First-principles data

We ran r²SCAN on MnFe₃P₂ in Pm, no. 6 and found that its density ρ is 6.94 g cm⁻³, its ΔE vs. competing phases is 27 meV per atom, its cohesive energy per atom is 4.40 eV atom⁻¹ and its total DOS at the Fermi energy is 0.46 per eV per atom.
When Ag₂BeSiTe₄ in I4̄, no. 82 is calculated with r2SCAN+rVV10, the density ρ is 5.72 g cm⁻³, the ΔE vs. competing phases is 4 meV per atom and the cohesive energy per atom is 3.29 eV atom⁻¹.
When SrAu₃Al₃ in Pmmn, no. 59 is calculated with r²SCAN, the density ρ is 9.16 g cm⁻³, the ΔE vs. competing phases is 16 meV per atom, the cohesive energy per atom is 3.89 eV atom⁻¹ and the total DOS at the Fermi energy is 0.28 per eV per atom.
We ran r²SCAN on HfTa₅N₆ in P6̄2m, no. 189 and found that its density ρ is 14.03 g cm⁻³, its ΔE vs. competing phases is 37 meV per atom, its cohesive energy per atom is 7.65 eV atom⁻¹ and its total DOS at the Fermi energy is 0.15 per eV per atom.
When V3Te2 in I4/mmm is calculated with r²SCAN, the density ρ is 6.46 g cm⁻³, the ΔE vs. competing phases is 248 meV per atom, the cohesive energy per atom is 3.97 eV atom⁻¹ and the total DOS at the Fermi energy is 0.52 per eV per atom.
When Cu₂SeCl in I4̄2d, no. 122 is calculated with r²SCAN, the density ρ is 4.98 g cm⁻³, the ΔE vs. competing phases is 44 meV per atom, the cohesive energy per atom is 3.27 eV atom⁻¹ and the total DOS at the Fermi energy is 0.92 per eV per atom.
When BiInSe₃ in R3m, no. 160 is calculated with rev-vdW-DF2, the density ρ is 6.83 g cm⁻³ and the ΔE vs. competing phases is 0 meV per atom.
We ran r²SCAN on LiSr₂Zn in Amm2, no. 38 and found that its density ρ is 2.96 g cm⁻³, its ΔE vs. competing phases is 26 meV per atom, its cohesive energy per atom is 1.74 eV atom⁻¹ and its total DOS at the Fermi energy is 0.77 per eV per atom.
When Zr7NbO16 in P1 is calculated with r²SCAN, the density ρ is 6.05 g cm⁻³, the ΔE vs. competing phases is 38 meV per atom and the cohesive energy per atom is 7.41 eV atom⁻¹.
We ran r2SCAN+rVV10 on ThGa2 in P6/mmm and found that its density ρ is 9.37 g cm⁻³, its ΔE vs. competing phases is 6 meV per atom, its cohesive energy per atom is 4.88 eV atom⁻¹ and its total DOS at the Fermi energy is 0.19 per eV per atom.
When Mo2Si in I4/mcm is calculated with PBEsol, the density ρ is 8.55 g cm⁻³, the ΔE vs. competing phases is 72 meV per atom and the total DOS at the Fermi energy is 0.79 per eV per atom.
When Y₁₆CuW₇O₄₈ in P1, no. 1 is calculated with r²SCAN, the density ρ is 6.32 g cm⁻³, the ΔE vs. competing phases is 56 meV per atom and the cohesive energy per atom is 6.78 eV atom⁻¹.
We ran r²SCAN on TiNiRh₂ in P4/mmm, no. 123 (non-spin-polarized) and found that its density ρ is 9.87 g cm⁻³, its cohesive energy per atom is 5.66 eV atom⁻¹ and its total DOS at the Fermi energy is 0.806 per eV per atom.
When LaNbO4 (monoclinic, C2/c) is measured, the density is 5.906 g/cm³ (powder, X-ray density, XRD unit cell). When LaNbO₄ in P2₁/c, no. 14 is calculated with r²SCAN, the density ρ is 5.73 g cm⁻³, the ΔE vs. competing phases is 92 meV per atom and the cohesive energy per atom is 6.95 eV atom⁻¹.
We ran r²SCAN on Cu₂NiO₃ in Pmmn, no. 59 and found that its density ρ is 6.63 g cm⁻³, its ΔE vs. competing phases is 44 meV per atom and its cohesive energy per atom is 4.35 eV atom⁻¹.
When AgBi₁₁In₂₀Se₄₈ in P1, no. 1 is calculated with r2SCAN+rVV10, the density ρ is 6.19 g cm⁻³, the ΔE vs. competing phases is 88 meV per atom and the cohesive energy per atom is 3.16 eV atom⁻¹.
We ran r²SCAN on LaIrCu in Pnma, no. 62 and found that its density ρ is 11.05 g cm⁻³, its ΔE vs. competing phases is 106 meV per atom, its cohesive energy per atom is 5.43 eV atom⁻¹ and its total DOS at the Fermi energy is 0.35 per eV per atom.
We ran r2SCAN+rVV10 on LaIn₅ in Immm, no. 71 and found that its density ρ is 7.53 g cm⁻³, its ΔE vs. competing phases is 13 meV per atom, its cohesive energy per atom is 3.31 eV atom⁻¹ and its total DOS at the Fermi energy is 0.45 per eV per atom.
When Ba₂Ni₂Rh in R3̄m, no. 166 is calculated with r²SCAN, the density ρ is 5.59 g cm⁻³ and the cohesive energy per atom is 3.89 eV atom⁻¹.
We ran r²SCAN on CaMnSi in P4/nmm, no. 129 and found that its density ρ is 3.29 g cm⁻³, its ΔE vs. competing phases is -70 meV per atom, its cohesive energy per atom is 3.86 eV atom⁻¹ and its total DOS at the Fermi energy is 0.03 per eV per atom.
We ran r2SCAN+rVV10 on La₃BiSe₆ in Cmc2₁, no. 36 and found that its density ρ is 5.98 g cm⁻³, its ΔE vs. competing phases is 58 meV per atom and its cohesive energy per atom is 4.96 eV atom⁻¹.
When WSiO5 in P4/n is calculated with r²SCAN, the density ρ is 5.77 g cm⁻³, the ΔE vs. competing phases is 25 meV per atom and the cohesive energy per atom is 6.43 eV atom⁻¹.
When Hf₅ZrON₄ in Cm, no. 8 is calculated with r²SCAN, the density ρ is 12.56 g cm⁻³, the cohesive energy per atom is 7.26 eV atom⁻¹ and the total DOS at the Fermi energy is 0.335 per eV per atom.
We ran r²SCAN on Ti3Cu3O in Fd-3m and found that its density ρ is 6.68 g cm⁻³, its ΔE vs. competing phases is 5 meV per atom, its cohesive energy per atom is 5.00 eV atom⁻¹ and its total DOS at the Fermi energy is 0.61 per eV per atom.
We ran r2SCAN+rVV10 on BiAs2S4 in P1 and found that its density ρ is 4.69 g cm⁻³, its ΔE vs. competing phases is 90 meV per atom and its cohesive energy per atom is 3.18 eV atom⁻¹.
When Ge2Te3 in P-1 is calculated with r²SCAN, the density ρ is 4.70 g cm⁻³, the ΔE vs. competing phases is 14 meV per atom and the cohesive energy per atom is 2.96 eV atom⁻¹.
We ran r2SCAN+rVV10 on HgZn₂Te₃ in Cc, no. 9 and found that its density ρ is 6.54 g cm⁻³, its ΔE vs. competing phases is 4 meV per atom and its cohesive energy per atom is 2.32 eV atom⁻¹.
When Ti₃CrCo₂ in P3̄m1, no. 164 (non-spin-polarized) is calculated with r2SCAN+rVV10, the density ρ is 6.72 g cm⁻³, the cohesive energy per atom is 4.94 eV atom⁻¹ and the total DOS at the Fermi energy is 0.37 per eV per atom.
We ran r2SCAN+rVV10 on GaTiTaO₆ in P4₂nm, no. 102 and found that its density ρ is 6.86 g cm⁻³, its ΔE vs. competing phases is 24 meV per atom and its cohesive energy per atom is 6.64 eV atom⁻¹.
We ran r2SCAN+rVV10 on AgIn₅O₈ in F4̄3m, no. 216 and found that its density ρ is 6.99 g cm⁻³, its ΔE vs. competing phases is 116 meV per atom, its cohesive energy per atom is 4.41 eV atom⁻¹ and its total DOS at the Fermi energy is 0.14 per eV per atom.
When CsSnIO6 in P312 is calculated with r2SCAN+rVV10, the density ρ is 4.84 g cm⁻³, the ΔE vs. competing phases is 46 meV per atom and the cohesive energy per atom is 3.73 eV atom⁻¹.
When ThRu₃Si₂ in P6/mmm, no. 191 is calculated with PBEsol, the density ρ is 10.18 g cm⁻³, the ΔE vs. competing phases is 47 meV per atom and the total DOS at the Fermi energy is 0.68 per eV per atom.